{"formula": "InGaAl2P4", "sg": "I-4", "case": "neutral In interstitial, 32-atom cell, from the pure elements", "xc": "r2SCAN+D3(BJ)", "E_f [eV]": 5.22}
{"formula": "Zr5Ga2Sb", "sg": "Fmmm", "case": "Ga_Zr^{0} center (11-fold site), 32 atoms per supercell, pure elements as reference", "xc": "vdW-DF2", "remark": "doubtful: it includes the strain energy of another functional's geometry", "E_f [eV]": 0.88}
{"formula": "LaAg2Zn", "sg": "R-3m", "case": "neutral Ag-on-Zn antisite, 32-atom cell, from the pure elements", "xc": "vdW-DF3-opt1", "remark": "doubtful: it includes the strain energy of another functional's geometry", "E_f [eV]": 0.10}
{"formula": "Sc5SbBi4", "sg": "Immm", "case": "Cu_i^{0} center, 30 atoms per supercell, pure elements as reference", "xc": "HSE", "remark": "doubtful: it includes the strain energy of another functional's geometry", "E_f [eV]": 0.46}
{"formula": "TaMnB4", "sg": "P6/mmm", "case": "V_B^{0} center, 48 atoms per supercell, pure elements as reference", "xc": "HSE", "remark": "doubtful: it includes the strain energy of another functional's geometry", "E_f [eV]": 0.43}
{"formula": "Si", "sg": "P21/m", "case": "neutral Si vacancy (site 1 of 9), 36-atom cell, from the pure elements", "xc": "optPBE-vdW", "remark": "doubtful: it includes the strain energy of another functional's geometry", "E_f [eV]": 2.04}
{"formula": "VCo3Si5", "sg": "I-4m2", "case": "neutral O interstitial, 36-atom cell, from the pure elements", "xc": "r²SCAN", "E_f [eV]": -0.98}
{"formula": "Hf3TiS5Se3", "case": "neutral Hf vacancy (site 2 of 3) in a sheet, 36-atom cell, from the pure elements", "xc": "PET-OMat-S (machine-learned potential)", "E_f [eV]": 6.72}
{"formula": "Hf5ZrC3N3", "sg": "Amm2", "case": "C_N^{0} center (next to 5 Hf and 1 Zr), 24 atoms per supercell, pure elements as reference", "xc": "GGA-PBEsol", "E_f [eV]": 1.73}
{"formula": "WPt6In", "sg": "P4/mmm", "case": "neutral W-on-In antisite, 32-atom cell, from the pure elements", "xc": "r²SCAN", "E_f [eV]": 2.46}
{"formula": "Cd3HgSe4", "sg": "Pm", "case": "Cd_i^{0} center, biaxially strained by -1.2% in the (100) plane ({0001} in hexagonal notation), cell of 32 atoms, elemental reference states", "xc": "GGA-PBEsol", "remark": "doubtful: a label or description may not fit the structure that was computed", "E_f [eV]": 0.58}
{"formula": "Fe4RhPt", "sg": "F-43m", "case": "Rh_Pt^{0} center, 24 atoms per supercell, pure elements as reference", "xc": "SevenNet-l3i5 (machine-learned potential)", "E_f [eV]": 0.25}
{"formula": "Sn3Si4C3", "sg": "P1", "case": "neutral O interstitial, 30-atom cell, from the pure elements", "xc": "SevenNet-l3i5 (machine-learned potential)", "E_f [eV]": -2.99}
{"formula": "InAlAsSb", "sg": "P3m1", "case": "neutral In-on-As antisite, 36-atom cell, from the pure elements", "xc": "AM05", "remark": "doubtful: it includes the strain energy of another functional's geometry", "E_f [eV]": 2.19}
{"formula": "In2AlP3", "sg": "C2221", "case": "neutral Al vacancy, 24-atom cell, from the pure elements", "xc": "HSE", "remark": "doubtful: it includes the strain energy of another functional's geometry", "E_f [eV]": 6.02}
{"formula": "NbRhCo4", "sg": "F-43m", "case": "N_i^{0} center, 24 atoms per supercell, pure elements as reference", "xc": "r²SCAN", "E_f [eV]": 1.12}
{"formula": "In4GaAs5", "sg": "Cm", "case": "neutral In vacancy (site 4 of 4), 30-atom cell, from the pure elements", "xc": "GGA-PBEsol", "remark": "doubtful", "E_f [eV]": 3.13}
{"formula": "Sc3CoCu2", "sg": "Cmmm", "case": "V_Sc^{0} center (14-fold site), 24 atoms per supercell, pure elements as reference", "xc": "HSE", "remark": "doubtful: it includes the strain energy of another functional's geometry", "E_f [eV]": 2.62}
{"formula": "ScZr2InN", "sg": "P4/mmm", "case": "V_Zr^{0} center, 30 atoms per supercell, pure elements as reference", "xc": "GGA-PBEsol", "E_f [eV]": 1.77}
{"formula": "Cd2HgZn2Te5", "sg": "Cm", "case": "V_Zn^{0} center (site 1 of 2), 30 atoms per supercell, pure elements as reference", "xc": "PET-OMat-S (machine-learned potential)", "E_f [eV]": 1.94}
{"formula": "Cd4SnS4Se", "sg": "Cm", "case": "V_S^{0} center (site 1 of 4), 30 atoms per supercell, pure elements as reference", "xc": "MACE-MPA-0 (machine-learned potential)", "E_f [eV]": 1.88}
{"formula": "Fe2PtAl3", "sg": "P4/mmm", "case": "neutral Fe vacancy, 24-atom cell, from the pure elements", "xc": "PET-OMat-S (machine-learned potential)", "E_f [eV]": 0.97}
{"formula": "Ti6Mo2SiC3", "sg": "C2", "case": "Si_C^{0} center (next to 1 Mo and 5 Ti), 24 atoms per supercell, pure elements as reference", "xc": "PET-OMAD-S (machine-learned potential)", "E_f [eV]": 1.67}
{"formula": "NbWS3Se", "sg": "Pm", "case": "V_W^{0} center, 36 atoms per supercell, pure elements as reference", "xc": "r2SCAN+D3(BJ)", "E_f [eV]": 5.55}